First-principles data

reaction AlCpCl* → Al(Cp)* + Cl* on Al/Cu-terminated θ-CuAl2(101) / r2SCAN+rVV10//rev-vdW-DF2 (remark: the same calculation in rev-vdW-DF2 missed its lab check; the top lies below the separated reactants or products) / ETS − EIS, with the adsorbed reactant as initial state -0.04 eV
freestanding ZrO2 membrane with (-111) faces and 6 cation layers, derived from the monoclinic P21/c polymorph, with 2 H2O taken up on each face, doped with 2 N for O and 1 O vacancy per 44 Å² cell, dopants in the outermost cation layer / LDA on r2SCAN+rVV10 geometries (remark: the same calculation in r2SCAN+rVV10 missed its lab check) / segregation energy relative to dopants at the film center (negative when segregation is favored) -1.876 eV per N